Simulation summary

[r²SCAN-D4/SMD//B3LYP-D4] aqueous-phase scission of the hafnium–oxygen bond in Hf(OH)F2-OHf(OH)3 (a molecular model for HfO2) by H2O2 (whose oxygen–oxygen bond stays intact), pathway with the entering group first bound to the metal, at 1 M etchant with 3 more explicit waters (remark: this method missed its lab check; the change with temperature is unreliable; the metal has fewer neighbors than in many solids, so may react far more easily than its film; the metal may hold too few waters; ωB97M-V's barriers on metals are below measured ones; forms with a further bridge, which can be much lower, were left out): base-10 logarithm of the per-bond Eyring rate in s⁻¹ at 80 °C and an etchant concentration of 1 mol L⁻¹ = 3.6
[ωB97M-V/C-PCM//B3LYP-D4] aqueous Ga(OH)F(H2O)-NHGa(OH)2(H2O) + HF + H3O⁺ reaction (Ga–N cleavage, GaN cluster model), with 3 extra waters treated explicitly, 1 mol L⁻¹ preassembled etchant, metal first coordinates the incoming group (remark: this method missed its lab check; the change with temperature is unreliable; the metal has fewer neighbors than in many solids, so may react far more easily than its film; the metal may hold too few waters; ωB97M-V's barriers on metals are below measured ones; forms with a further bridge, which can be much lower, were left out): log10(k_Eyring/s⁻¹) per bond at 80 °C with 1 mol/L pre-associated etchant = 0.8
[ωB97M-V/C-PCM//B3LYP-D4] hydrolytic Hf–N bond scission by H2O in aqueous solution (oxidised hafnium nitride surface modelled as a Hf(OH)3-NH2 cluster), hydrolysis in pure water, 3 additional explicit water molecules (remark: this method missed its lab check; the change with temperature is unreliable; the metal has fewer neighbors than in many solids, so may react far more easily than its film; the metal may hold too few waters; ωB97M-V's barriers on metals are below measured ones): log10(k_Eyring/s⁻¹) per bond at 80 °C in pure water = 5.4, log10(k_Eyring/s⁻¹) per bond at 160 °C in pure water = 6.7
[r²SCAN-D4/SMD//B3LYP-D4] the aqueous cleavage of the Al-N bond of AlF2(H2O)-NHAl(OH)2(H2O) (a cluster model of AlN) by H3PO4, 3 further explicit waters, etchant at 1 mol/L, a path on which the metal first binds the new group (remark: this method missed its lab check; the change with temperature is unreliable; rough, as its top isn't a saddle; the metal has fewer neighbors than in many solids, so may react far more easily than its film; the metal may hold too few waters; ωB97M-V's barriers on metals are below measured ones; forms with a further bridge, which can be much lower, were left out): base-10 logarithm of the per-bond Eyring rate in s⁻¹ at 80 °C and an etchant concentration of 1 mol L⁻¹ = 4.8, base-10 logarithm of the per-bond Eyring rate in s⁻¹ at 160 °C and an etchant concentration of 1 mol L⁻¹ = 6.6
[r²SCAN-D4/SMD//B3LYP-D4] the aqueous cleavage of the In-N bond of InCl2(H2O)-NHIn(OH)2(H2O) (a cluster model of InN) by HF, 3 further explicit waters, etchant at 1 mol/L, a path on which the metal first binds the new group (remark: this method missed its lab check; the change with temperature is unreliable; the metal has fewer neighbors than in many solids, so may react far more easily than its film; the metal may hold too few waters; ωB97M-V's barriers on metals are below measured ones; forms with a further bridge, which can be much lower, were left out): base-10 logarithm of the per-bond Eyring rate in s⁻¹ at 80 °C and an etchant concentration of 1 mol L⁻¹ = 5.1
[ωB97M-V/C-PCM//B3LYP-D4] neutral Ge–O bond hydrolysis in GeH2(SiH3)–OH (SiGe cluster model) in water, extra explicit H2O: 3, medium: pure water, mechanism: associative (remark: this method missed its lab check; the change with temperature is unreliable): log10(k_Eyring/s⁻¹) per bond at 80 °C in pure water = -4.3, log10(k_Eyring/s⁻¹) per bond at 160 °C in pure water = -2.6
[LC-ωPBE-D3(BJ)/SMD//B3LYP-D4] aqueous Si-O bond scission in Si(CH3)2(OH)-OSi(OH)3 (low-k OSG cluster model) by 2 HF, 1 M pre-complexed etchant, +3 explicit H2O, associative route (remark: this method missed its lab check; the change with temperature is unreliable): log10(k_Eyring/s⁻¹) per bond at 80 °C with 1 mol/L pre-associated etchant = 0.8
[LC-ωPBE-D3(BJ)/SMD//B3LYP-D4] wet-chemical Ge-H bond oxidation by aqueous H2SO5 in a GeH2(SiH3)-H cluster representing SiGe, 3 additional explicit water molecules, 1 M preassociated etchant, single-step oxidation (remark: this method missed its lab check; the change with temperature is unreliable; B3LYP-D4 and ωB97M-V disagree, so the saddle may be misplaced; ωB97M-V's barriers for Ge and SiGe are far above those from measured etch rates): log10(k_Eyring/s⁻¹) per bond at 80 °C with 1 mol/L pre-associated etchant = -10.7, log10(k_Eyring/s⁻¹) per bond at 130 °C with 1 mol/L pre-associated etchant = -8.8
[r²SCAN-D4/SMD//B3LYP-D4] neutral In–Sb bond hydrolysis in In(OH)2(H2O)–SbH2 (InSb cluster model) in water, hydrolysis in pure water, 3 additional explicit water molecules (remark: this method missed its lab check; B3LYP-D4 and ωB97M-V disagree, so the saddle may be misplaced; the metal has fewer neighbors than in many solids, so may react far more easily than its film; the metal may hold too few waters; ωB97M-V's barriers on metals are below measured ones): log10(k_Eyring/s⁻¹) per bond at 25 °C in pure water = -7.4
[r²SCAN-D4/SMD//B3LYP-D4] Hf-O bond cleavage in the Hf(OH)3-OY(OH)2(H2O) cluster model of doped or mixed HfO2 by H3PO4 in aqueous solution, pathway with the entering group first bound to the metal, at 1 M etchant with 3 more explicit waters (remark: this method missed its lab check; the change with temperature is unreliable; the metal has fewer neighbors than in many solids, so may react far more easily than its film; the metal may hold too few waters; ωB97M-V's barriers on metals are below measured ones; forms with a further bridge, which can be much lower, were left out): base-10 logarithm of the per-bond Eyring rate in s⁻¹ at 80 °C and an etchant concentration of 1 mol L⁻¹ = 5.6, base-10 logarithm of the per-bond Eyring rate in s⁻¹ at 160 °C and an etchant concentration of 1 mol L⁻¹ = 6.9
[PBE0-D3(BJ)/SMD//B3LYP-D4] the aqueous cleavage of the Si-O bond of SiF3-OSO2OH (a cluster model of SiO2 in sulfuric acid) by water (helped by H3PO4), 3 further explicit waters, etchant at 1 mol/L, associative path (remark: this method missed its lab check; the change with temperature is unreliable; a lower path may exist): base-10 logarithm of the per-bond Eyring rate in s⁻¹ at 80 °C and an etchant concentration of 1 mol L⁻¹ = 8.2
[ωB97M-V/C-PCM//B3LYP-D4] cleavage of the B–O bond in the borosilicate glass model cluster BF2–OSi(OH)3 by aqueous H3PO4 in the presence of H3O⁺, 1 M pre-complexed etchant, +3 explicit H2O, associative route (remark: this method missed its lab check; the change with temperature is unreliable): log10(k_Eyring/s⁻¹) per bond at 80 °C with 1 mol/L pre-associated etchant = 4.1, log10(k_Eyring/s⁻¹) per bond at 160 °C with 1 mol/L pre-associated etchant = 3.7
[PBE0-D3(BJ)/SMD//B3LYP-D4] HF/H3PO4-induced Si–O scission in Si(OSiH3)3-OSiH3 (a cluster mimicking SiO2) in aqueous medium, 1 M pre-complexed etchant, +3 explicit H2O, associative route (remark: this method missed its lab check; the change with temperature is unreliable): log10(k_Eyring/s⁻¹) per bond at 80 °C with 1 mol/L pre-associated etchant = -0.4, log10(k_Eyring/s⁻¹) per bond at 160 °C with 1 mol/L pre-associated etchant = -0.2
[ωB97M-V/C-PCM//B3LYP-D4] silicon nitride wet-etch step in which aqueous HF with H3PO4 breaks the Si-N bond of the model cluster Si(OH)3-NHSi(OH)3, 1 M pre-complexed etchant, +3 explicit H2O, associative route (remark: this method missed its lab check; the change with temperature is unreliable; rough, as its top isn't a saddle; ωB97M-V's Si-N barriers are far below those from measured etch rates): log10(k_Eyring/s⁻¹) per bond at 80 °C with 1 mol/L pre-associated etchant = 5.3, log10(k_Eyring/s⁻¹) per bond at 160 °C with 1 mol/L pre-associated etchant = 4.5
[ωB97M-V/C-PCM//B3LYP-D4] the aqueous cleavage of the Si-O bond of Si(OH)3-OSiH3 (a cluster model of SiO2) by H3PO4, 4 further explicit waters, etchant at 1 mol/L, associative path (remark: this method missed its lab check; the change with temperature is unreliable): base-10 logarithm of the per-bond Eyring rate in s⁻¹ at 80 °C and an etchant concentration of 1 mol L⁻¹ = -0.2, base-10 logarithm of the per-bond Eyring rate in s⁻¹ at 160 °C and an etchant concentration of 1 mol L⁻¹ = 0.1
[ωB97M-V/C-PCM//B3LYP-D4] aqueous Hf–N bond scission via acid hydrolysis with H3O⁺ in a HfF3-NH2 cluster representing the oxidized surface of hafnium nitride, hydrolysis reaction, 3 additional explicit waters, etchant concentration 1 mol/L (remark: this method missed its lab check; the change with temperature is unreliable; the metal has fewer neighbors than in many solids, so may react far more easily than its film; the metal may hold too few waters; ωB97M-V's barriers on metals are below measured ones): base-10 logarithm of the per-bond Eyring rate in s⁻¹ at 80 °C and an etchant concentration of 1 mol L⁻¹ = 7.3, base-10 logarithm of the per-bond Eyring rate in s⁻¹ at 160 °C and an etchant concentration of 1 mol L⁻¹ = 8.4